DFT results

* PbCdSe2 in #160: HSE06@PBE computed lowest direct bandgap 2.196 eV
* HfZr3O8 in #166: MACE-MPA-0+D3(BJ) (machine-learned potential) K0 245 GPa
* Pt2GaAl2 in #156: MACE-MPA-0 (machine-learned potential) (remark: without LO-TO splitting) highest optical phonon frequency at Γ 309 cm⁻¹
* Ta3WO8 in #65: PBEsol density of states within about 0.4 eV of the Fermi energy 0.418 states/eV per atom
* TiSn3Se8 in #65, pressure: 1 GPa: r2SCAN (remark: doubtful: the cells may differ in a second way, such as a distortion that only some of them made, so their differences needn't come from the stated change) density of states within about 0.4 eV of the Fermi energy 0.386 states/eV per atom
* WSiC2 in #156: PET-MAD-S 1.6 (machine-learned potential) K0 238 GPa
* Ti5C2N3 in #139, [001] axis strained uniaxially by -3%: PBE density of states within about 0.2 eV of the Fermi energy 0.348 states/eV per atom, strain-induced change in total energy 15.88 meV atom⁻¹, applied uniaxial stress (σ > 0 for tension) -17.96 GPa
* MnRuPd2 in #47: PBEsol (remark: not the ground state) density of states within about 0.2 eV of the Fermi energy 1.117 states/eV per atom, average Fermi velocity 2.606 10⁵ m/s, spin polarisation near the Fermi level 4.21 %, largest local magnetic moment (spin contribution) 3.671 Bohr magnetons
* YLi3 in Fm-3m: PBEsol volume per atom 22.7 Å³ per atom
* BaPbF4 in R-3m, on the lattice of SrPbF4: SevenNet-l3i5 (machine-learned potential) lowest zone-center optical phonon frequency (negative if imaginary) 52.74 cm⁻¹
* titanium mononitride: PBEsol stiffness matrix element C44 171.7 GPa, νH 0.226, aggregate compressional wave velocity VP 10.16 km/s, polycrystalline transverse sound velocity 6.040 km/s, elastic-constant Debye temperature TD 946.6 K [experiment: C44 170 GPa (cubic), Poisson's ratio 0.23 (298 K), longitudinal speed of sound 9.4 km/s (Brillouin scattering), transverse speed of sound 5.72 km/s (Brillouin scattering), Debye temperature 636 K (B1, calorimetric, computed per mole of metal atoms, not per mole of all atoms, low-temperature specific heat)]
* WMoSe3Te in #156, ε = -2.4% along [0001], all other strain components zero: PBE+D3(BJ) mean nearest-neighbour distance 2.562 Å, d_min(Mo–first shell) 2.523 Å, maximum distance from Mo to its first-shell neighbors 2.697 Å
* AuAlCl4 in #166: r2SCAN density of states within about 0.2 eV of the Fermi energy 0.893 states/eV per atom
* Ge5Si9 in Cm, +3.6% shear strain between [001] and [010]: PBE hole eff. mass (directional harmonic avg.) 0.171 m₀, strain-induced change in total energy 5.612 meV atom⁻¹, shearing stress (τ) 2.338 GPa
* CsAgCl2 in #164: PBE computed band-gap energy 2.62 eV [experiment: CsAgCl2 (Cmcm): optical gap 4.38 eV (powder, indirect, microcrystals grown with NaCl additive (Na/Ag = 0.5), Tauc plot)]
* ZnHgBr4, sheet, under an in-plane biaxial strain of +1.2%: PBE lowest zone-center optical phonon frequency (negative if imaginary) -137.2 cm⁻¹
* Li6MgCl8 in #225: PET-OMAD-S (machine-learned potential) lowest zone-center optical phonon frequency (negative if imaginary) 109.7 cm⁻¹
* Mg2HgZnO4 in #99, shear strain of +1.2% between the [110] and [001] directions: PBE mean nearest-neighbour distance 2.069 Å, d_min(Mg–first shell) 2.009 Å, maximum distance from Mg to its first-shell neighbors 2.146 Å
* Pb2SiGe3 in Cm, +1.2% uniaxial strain along [001]: LDA computed band-gap energy 0.00 eV
* CrBi2S2Te2, sheet, under an in-plane biaxial strain of +4.5%: PBE computed band-gap energy 0.00 eV
* InGaSe2, sheet: PBEsol (remark: without LO-TO splitting) highest optical phonon frequency at Γ 267 cm⁻¹
* Cd4HgTe5 in #156: PET-MAD-S 1.6 (machine-learned potential) stiffness matrix element C44 11.11 GPa, νH 0.343, aggregate compressional wave velocity VP 3.045 km/s, polycrystalline transverse sound velocity 1.489 km/s, elastic-constant Debye temperature TD 151.8 K
* WMoBi2I2 in #187: rev-vdW-DF2 formation energy 0.45 eV per atom
* nickel thiophosphate in #12: MACE-MPA-0 (machine-learned potential) (remark: doubtful: it includes the strain energy of another functional's geometry) formation energy -0.19 eV per atom